reconstructed clean m-HfO2(001) surface, subsequently with S substituted for O at 11.4 nm⁻², recoil ejection of Hf from the surface, kick along the outward normal to the Hf atom, which has 2 Hf-O and 5 Hf-S bonds to the surface and lies 1.36 Å below the highest atom, 1.06 nm² cell at 0 K, one trajectory after a recoil of 21.3 eV, the departing fragment being the kicked atoms with any ligands that hung on them, less any that have broken away by r2SCAN molecular dynamics → kinetic energy of the leaving fragment in the normal direction, t = 89.97 fs 7.94 eV, kinetic energy of the leaving fragment in the normal direction, t = 108.99 fs 5.77 eV, kinetic energy of the leaving fragment in the normal direction, t = 129.56 fs 4.36 eV, kinetic energy of the leaving fragment in the normal direction, t = 161.64 fs 0.68 eV, kinetic energy of the leaving fragment in the normal direction, t = 260.75 fs 0.65 eV, kinetic energy of the leaving fragment in the normal direction, t = 319.02 fs 1.47 eV
fluorinated α-Al2O3(0001), with 15.3 bridging F per nm², then modified (O replaced by 2 F: 2.9 per nm²), recoil ejection of AlF from the surface, kick along the outward normal to the group AlF as a whole, which has 5 Al-F bonds to the surface and whose Al lies 1.35 Å below the highest atom, 1.37 nm² cell at 0 K, one trajectory after a recoil of 6.767 eV, the departing fragment being the kicked atoms with any ligands that hung on them, less any that have broken away by r2SCAN molecular dynamics (remark: may be off, as the trajectory didn't conserve energy well) → kinetic energy of the leaving fragment in the normal direction, t = 9.86 fs 5.62 eV, kinetic energy of the leaving fragment in the normal direction, t = 23.16 fs 3.16 eV, kinetic energy of the leaving fragment in the normal direction, t = 38.45 fs 1.18 eV, kinetic energy of the leaving fragment in the normal direction, t = 65.38 fs 0.73 eV, kinetic energy of the leaving fragment in the normal direction, t = 101.28 fs 0.46 eV, kinetic energy of the leaving fragment in the normal direction, t = 128.28 fs 0.70 eV